Calculated properties

1. lanthanum gold gallium antimonide (La₂Au₄Ga₃Sb) [P4̄m2], Sn_Sb center, 1 in 4: r2SCAN lattice parameter a 4.475 angstrom, cell length c 10.93 angstrom, average bond length at the dopant site (4 nearest neighbors) 2.735 angstrom, ΔV/V (per-atom volumes) -0.171 %